Q: What does PBE+U give for CaLa2VO6 in R-3?
A: The maximum site-projected spin moment is 0.970 Bohr magnetons.

Q: What does PBE+U give for Fe2MnO5 in Cmcm?
A: The maximum site-projected spin moment is 4.320 Bohr magnetons.

Q: What does r²SCAN give for CrHfF7 in P2_1?
A: The maximum site-projected spin moment is 2.870 Bohr magnetons.

Q: What does LAK give for Sr2ZrRuO6 in P4/mmm (remark: not the ground state; doubtful)?
A: The maximum site-projected spin moment is 1.502 Bohr magnetons.

Task: estimate the LDA+U result for a two-dimensional crystal of MnBi2Se4.
Answer: maximum site-projected spin moment 4.478 Bohr magnetons

Task: estimate the r²SCAN result for AgCuMn2O4 in P6_3/mmc.
Answer: maximum site-projected spin moment 3.930 Bohr magnetons

Task: estimate the PBE+U result for BaMn2Al2O6 in I-42m.
Answer: maximum site-projected spin moment 4.590 Bohr magnetons

Task: estimate the r²SCAN result for CuNiGaF6 in P321.
Answer: maximum site-projected spin moment 1.700 Bohr magnetons